Computed values

Calculations on SnS [Cmc21] (at 4 GPa) with PBEsol on HSE06 bands + spin-orbit coupling yield a mean mobility of electrons over crystal directions at room temperature of 289.1 cm2/V·s and a hole mobility μ_h at room temperature (averaged over directions) of 732.9 cm2/V·s. Experimentally, SnS (Pnma) has an electron mobility of 8.3 cm²/(V s) (polycrystal, n-type, grain-boundary scattering present) and a hole mobility of 90 cm²/(V s) (single crystal, 1e+18 carriers per cm³, 300 K, p-type). Calculations on tetragonal ordered GeSe0.25Te0.75 [P4/mmm] with HSE06 yield a calculated smallest valence-to-conduction band gap at the same k-point of 0.353 eV. Calculations on monoclinic Y5GaN6 [P2/m] with MACE-MPA-0 (machine-learned potential) yield a volume of 14 Å³/atom. With HSE06, we obtain for Ti2W3 [R-3m] (+1% biaxial strain in the (0001) plane) (remark: without LO-TO splitting) a top zone-centre optical mode of 279 cm⁻¹. With PBEsol, we obtain for tetragonal TaMo8 [I4/mmm] a C33 of 494.9 GPa, a C44 of 110.7 GPa, a ν_H of 0.296, an aggregate compressional wave velocity V_P of 6.298 km/s, a S-wave velocity of the polycrystalline material of 3.390 km/s and a Debye temperature Θ_D from the average sound velocity of 451.4 K. Calculations on rhombohedral BaBi2Al2O7 [R32] with r2SCAN yield a volume of 18 Å³/atom. Calculations on In2SnTe [I-42d] with SevenNet-0 (machine-learned potential) yield a C44 of 11.47 GPa, a ν_H of 0.378, an aggregate compressional wave velocity V_P of 3.081 km/s, a S-wave velocity of the polycrystalline material of 1.364 km/s and a Debye temperature Θ_D from the average sound velocity of 136.5 K. Calculations on Fr2KYCl6 [Fm-3m] with PET-MAD-S 1.6 (machine-learned potential) yield a modulus of rigidity (Hill average) of 6.29 GPa, a VRH Young's modulus of 16.78 GPa, a C11 of 40.24 GPa, a C12 of 5.12 GPa, a C44 of 2.63 GPa and a ν_H of 0.334. Calculations on tetragonal CsLiZnSe2 [I-4m2] with MACE-MPA-0+D3(BJ) (machine-learned potential) yield a C44 of 19.59 GPa, a ν_H of 0.228, an aggregate compressional wave velocity V_P of 3.351 km/s, a S-wave velocity of the polycrystalline material of 1.990 km/s and a Debye temperature Θ_D from the average sound velocity of 223.0 K. With vdW-DF2, we obtain for wolframite-type gallium niobate a modulus of rigidity (Hill average) of 68.28 GPa, a VRH Young's modulus of 181.2 GPa, a ν_H of 0.327, an aggregate compressional wave velocity V_P of 6.977 km/s and a S-wave velocity of the polycrystalline material of 3.537 km/s. Calculations on trigonal Zn3STe2 [P3m1] with PBEsol (remark: without LO-TO splitting) yield a top zone-centre optical mode of 301 cm⁻¹. With r²SCAN+rVV10, we obtain for Mo2IrNi [P4/mmm] a volume of 14 Å³/atom. Calculations on RbAlSiO4 [I-4] with SCAN+rVV10 yield a m_e* of 0.50 m₀. Calculations on trigonal GeSn2Se2Te [P3m1] with r2SCAN yield a volume of 28 Å³/atom. With LDA, we obtain for Ni5GeAs [P4/mmm] a mean density of states in a window of roughly ±0.2 eV centred on E_F of 0.608 states/eV per atom. With r2SCAN, we obtain for BeZnS2 [Pmn21] a calculated band gap E_g of 3.3 eV.